Calculated properties

According to r2SCAN meta-GGA, SrLaMgZn (F-43m) has a V/N of 30.6 Å³/atom.
At the r2SCAN meta-GGA level, Sr₂NbN₃ (C2/c, #15) shows a V/N of 17.5 Å³/atom.
According to r2SCAN meta-GGA, Hf₃NiPd₂Al₃ (P6̄2m, #189) has a V/N of 16.7 Å³/atom.
According to r2SCAN+U, ZnVAs2O7 (P21/c) has a V/N of 12.9 Å³/atom.
At the r2SCAN meta-GGA level, PtSnO₄ (Cmmm, #65) shows a V/N of 11.5 Å³/atom.
At the r2SCAN+rVV10 level, C₁₀H₁₂CuN₈S₂ (P2₁/c, #14) shows a V/N of 10.6 Å³/atom.
At the r2SCAN meta-GGA level, W₂MoAl (Ama2, #40) shows a V/N of 15.3 Å³/atom.
At the r2SCAN meta-GGA level, Ba₃NF₃ (P2₁/m, #11) shows a V/N of 22.8 Å³/atom.
According to r2SCAN meta-GGA, Mg₃Ni₂Sn (Fd3̄m, #227) has a V/N of 16.9 Å³/atom.
According to r2SCAN+U, NaMoSi2O6 (C2/c) has a V/N of 11.1 Å³/atom.
According to r2SCAN meta-GGA, CeTcMnSi₂ (I4̄m2, #119) has a V/N of 17.3 Å³/atom.
At the r2SCAN meta-GGA level, ScRhP (Pnma, #62) shows a V/N of 15.1 Å³/atom.
At the r2SCAN+rVV10 level, Fr₃NbTeS₃ (R3m, #160) shows a V/N of 39.6 Å³/atom.
According to r2SCAN meta-GGA, Co5Ga (C2/m) has a V/N of 11.3 Å³/atom.
According to r2SCAN meta-GGA, Fe6IrGe (P4/mmm) has a V/N of 12.6 Å³/atom.
According to r2SCAN meta-GGA, Mg₂ScNpN₄ (P2/m, #10) has a V/N of 11.9 Å³/atom.
According to r2SCAN meta-GGA, Ta₄W₃Ir (Pmmm, #47) has a V/N of 16.6 Å³/atom.
At the r2SCAN meta-GGA level, Cu₅Zn₂Al (I4/mmm, #139) shows a V/N of 12.2 Å³/atom.
According to r2SCAN meta-GGA, Fe3PdAl4 (P2/m) has a V/N of 13.0 Å³/atom.
At the r2SCAN meta-GGA level, Mg4Zn5 (I4/mmm) shows a V/N of 17.3 Å³/atom.
At the r2SCAN meta-GGA level, CaZn9Al2 (I41/amd) shows a V/N of 16.0 Å³/atom.
According to r2SCAN+rVV10, RbKZn₂Br₆ (C2/c, #15) has a V/N of 35.5 Å³/atom.
At the r2SCAN meta-GGA level, LaNbNi10 (Pmmm) shows a V/N of 13.0 Å³/atom.
At the r2SCAN meta-GGA level, Pd₂AgAu₃ (P4/mmm, #123) shows a V/N of 16.5 Å³/atom.